Simulation summary

When the reaction PH3(g) + Cl* → PH2* + HCl(g) (exchange with a surface group; the two bonds swap partners) at a surface Ge atom on Cl/Ge(001)-(2×1) (2.56 nm² surface cell) is calculated with transition-state theory on ωB97M-V//r2SCAN+rVV10 with a CCSD(T) cluster correction (remark: not checked against measurements), the log10 of the rate in s⁻¹ per unoccupied site for gas-phase reactant at 1 Torr crossing the barrier at 300 °C is -2.0, the log10 of the rate in s⁻¹ per unoccupied site for gas-phase reactant at 1 Torr crossing the barrier at 400 °C is -1.4 and the log10 of the rate in s⁻¹ per unoccupied site for gas-phase reactant at 1 Torr crossing the barrier at 500 °C is -0.9.
We ran transition-state theory on HSE06-D3(BJ)//r2SCAN+rVV10 on the reaction N-WCl4* + N2H4 → N-WCl3(NHNH2)* + HCl (co-reactant's ligand exchange; following N-H* + WCl5 → N-WCl4* + HCl; the grafted W is bonded to one N of the surface; one surface proton has also moved) on β-Si₃N₄(0001) terminated with 6.0 NH₂ and 6.0 NH groups per nm² (1.50 nm² surface cell) (remark: r2SCAN+rVV10 missed its lab check on barriers; a lower path may exist; the products lie above the transition state) and found that its log10 of the rate in s⁻¹ per unoccupied site for gas-phase reactant at 1 Torr crossing the barrier at 200 °C is 0.2, its log10 of the rate in s⁻¹ per unoccupied site for gas-phase reactant at 1 Torr crossing the barrier at 300 °C is 0.6, its log10 of the rate in s⁻¹ per unoccupied site for gas-phase reactant at 1 Torr crossing the barrier at 400 °C is 0.8, its log₁₀ of the first-order rate constant for reaction from the adsorbed state, in s⁻¹, at 100 °C is -1.0, its log₁₀ of the first-order rate constant for reaction from the adsorbed state, in s⁻¹, at 200 °C is 2.1 and its log₁₀ of the first-order rate constant for reaction from the adsorbed state, in s⁻¹, at 300 °C is 4.1.